## gas-phase reaction Sr(Me-amd)2 + H2O → Sr(OH)(Me-amd) + HMe-amd, Me-amd: N,N'-dimethylacetamidinato
transition-state theory on r2SCAN-D4//PBE0-D3(BJ) results
remark: not checked against measurements; the saddle lies below the separated products; the reactants first form a complex; the barrier from the reactants' complex may be much higher; at the collision or kT/h limit
lg(k′/s⁻¹) at 400 °C and 100 Pa coreactant partial pressure, pseudo-first-order: 6.9

## gas-phase reaction Ga(Me-amd)3 + H2O → Ga(OH)(Me-amd)2 + HMe-amd, Me-amd: N,N'-dimethylacetamidinato
transition-state theory on r2SCAN-D4//PBE0-D3(BJ) results
remark: not checked against measurements; the saddle lies below the separated products; the reactants first form a complex; the barrier from the reactants' complex may be much higher
lg(k′/s⁻¹) at 200 °C and 100 Pa coreactant partial pressure, pseudo-first-order: 6.6
lg(k′/s⁻¹) at 300 °C and 100 Pa coreactant partial pressure, pseudo-first-order: 5.6
lg(k′/s⁻¹) at 400 °C and 100 Pa coreactant partial pressure, pseudo-first-order: 5.0

## gas-phase reaction SiMe3(NMe2) + HF → SiMe3F + HNMe2
transition-state theory on ωB97M-V//PBE0-D3(BJ) results
remark: not checked against measurements; the barrier from the reactants' complex may be much higher
lg(k′/s⁻¹) at 200 °C and 100 Pa coreactant partial pressure, pseudo-first-order: 0.7
lg(k′/s⁻¹) at 300 °C and 100 Pa coreactant partial pressure, pseudo-first-order: 0.9
lg(k′/s⁻¹) at 400 °C and 100 Pa coreactant partial pressure, pseudo-first-order: 1.0

## the gas-phase reaction Co(Me-amd)3 + H2O → Co(OH)(Me-amd)2 + HMe-amd, Me-amd: N,N'-dimethylacetamidinato
transition-state theory on PBE0-D3(BJ) results
remark: not checked against measurements; the saddle lies below the separated products; the products need a change of spin; the barrier from the reactants' complex may be much higher
lg(k′/s⁻¹) at 200 °C and 100 Pa coreactant partial pressure, pseudo-first-order: -2.5
lg(k′/s⁻¹) at 300 °C and 100 Pa coreactant partial pressure, pseudo-first-order: -1.5
lg(k′/s⁻¹) at 400 °C and 100 Pa coreactant partial pressure, pseudo-first-order: -0.8